DFT results

formula	case	functional	remark	lg(k_upper / s⁻¹) at 300 °C, 100 Pa of N2
the gas-phase reaction ZnBr2 → ZnBr + Br	-	a collision-limit estimate on ωB97M-V//PBE0-D3(BJ) with Lindemann falloff	not checked against measurements	-21.9
gas-phase reaction Ru(tmm)(CO)3 → Ru(tmm)(CO)2 + CO	tmm: trimethylenemethane	a collision-limit estimate on ωB97M(2)//PBE0-D3(BJ) with Lindemann falloff	not checked against measurements	1.1
gas-phase reaction N2H4 → 2 NH2	-	a collision-limit estimate on ωB97M-V//PBE0-D3(BJ) with Lindemann falloff	not checked against measurements	-11.6
gas-phase reaction WOF2 → WF2 + O	-	a collision-limit estimate on ωB97M(2)//PBE0-D3(BJ) with Lindemann falloff	not checked against measurements; spin-orbit coupling is treated only roughly; a ground state's spin is unsure	-53.0
gas-phase reaction Ir(MeCp)(cod) → Ir(cyclo[CH2CH2CHCHCH2CHCHCH])(MeCp) + H	cod: 1,5-cyclooctadiene	a collision-limit estimate on r2SCAN-D4//PBE0-D3(BJ) with Lindemann falloff	not checked against measurements	-15.6
gas-phase reaction AlCpI2 → AlCp + I2	-	transition-state theory on PBE0-D3(BJ) with Lindemann falloff	the same calculation in ωB97M-V missed its lab check on main-group rates; the saddle lies below the separated products; a bond opens before this saddle, over an unknown barrier	-11.7
the gas-phase reaction Al(CH3O)I2 → AlI2 + CH3O	-	a collision-limit estimate on ωB97M(2)//PBE0-D3(BJ) with Lindemann falloff	not checked against measurements	-23.2
gas-phase reaction SiBr2Cl2 → SiBrCl2 + Br	-	a collision-limit estimate on ωB97M-V//PBE0-D3(BJ) with Lindemann falloff	not checked against measurements	-17.7
gas-phase reaction NbI5 → NbI4 + I	-	a collision-limit estimate on PBE0-D3(BJ) with Lindemann falloff	not checked against measurements	2.7
gas-phase reaction cyclo[CH(CH2CH3)CH2CH2CH2CH2CH2] → cyclo[CH2CH2CH2CH2CH2CH] + C2H5	-	a collision-limit estimate on ωB97M-V//PBE0-D3(BJ) with Lindemann falloff	not checked against measurements	-12.5
gas-phase reaction CH3CH(CH3)NCHCHO → CH3CHNCHCHO + CH3	-	a collision-limit estimate on ωB97M(2)//PBE0-D3(BJ) with Lindemann falloff	not checked against measurements	-8.4
gas-phase reaction IrH(CO)4 → Ir(CO)4 + H	-	a collision-limit estimate on r2SCAN-D4//PBE0-D3(BJ) with Lindemann falloff	not checked against measurements	-10.5
gas-phase reaction cyclo[C(CH3)(SiH3)CHCHCHCH] → cyclo[C(SiH3)CHCHCHCH] + CH3	-	a collision-limit estimate on PBE0-D3(BJ) with Lindemann falloff	not checked against measurements	-7.4
gas-phase reaction Rh(EtCp)(chd) → Rh(chd) + EtCp	chd: 1,3-cyclohexadiene	a collision-limit estimate on CCSD(T)//PBE0-D3(BJ) with Lindemann falloff	not checked against measurements; a structure keeps a stray imaginary mode	-21.7
the gas-phase reaction Al(CH3CH(CH2)CH3)2(N(CH3)2) → Al(CH3CH(CH2)CH3)(CH3CHCH2)(N(CH3)2) + CH3	-	a collision-limit estimate on r2SCAN-D4//PBE0-D3(BJ) with Lindemann falloff	not checked against measurements	-7.5
the gas-phase reaction cyclo[C(CH2CH3)CH2CH2CH2CH2CH] → cyclo[C(CH2)CH2CH2CH2CH2CH] + CH3	-	a collision-limit estimate on PBE0-D3(BJ) with Lindemann falloff	not checked against measurements	-8.7
gas-phase reaction Ir(MeCp)(chd) → Ir(MeCp) + chd	chd: 1,3-cyclohexadiene	a collision-limit estimate on ωB97M(2)//PBE0-D3(BJ) with Lindemann falloff	not checked against measurements; the products need a change of spin	-24.4
gas-phase reaction SiBr2Cl2 → SiBr2Cl + Cl	-	a collision-limit estimate on ωB97M-V//PBE0-D3(BJ) with Lindemann falloff	not checked against measurements	-24.1
gas-phase reaction CH3CH(CH3)OH → CH3C(CH3)OH + H	-	a collision-limit estimate on PBE0-D3(BJ) with Lindemann falloff	not checked against measurements	-16.5
the gas-phase reaction tmeda → 2 CH3N(CH2)CH3	tmeda: tetramethylethylenediamine	a collision-limit estimate on PBE0-D3(BJ) with Lindemann falloff	not checked against measurements	-4.6
gas-phase reaction Al(C2H5)2(CH3) → Al(C2H5)2 + CH3	-	a collision-limit estimate on CCSD(T)//PBE0-D3(BJ) with Lindemann falloff	not checked against measurements	-13.6
gas-phase reaction CH3N(CH3)CHCHN(CH3)CH3 → CH3N(CH3)CHCHNCH3 + CH3	-	a collision-limit estimate on ωB97M-V//PBE0-D3(BJ) with Lindemann falloff	not checked against measurements	-2.2
gas-phase reaction RuOF → RuO + F	-	a collision-limit estimate on CCSD(T)//PBE0-D3(BJ) with Lindemann falloff	not checked against measurements; the program warned about an electronic state; a ground state's spin is unsure; a large T1 diagnostic; spin-orbit coupling is treated only roughly; the products need a change of spin	-32.4
gas-phase reaction Al(C2H5)2Br → Al(C2H5)Br + C2H5	-	a collision-limit estimate on r2SCAN-D4//PBE0-D3(BJ) with Lindemann falloff	not checked against measurements	-5.9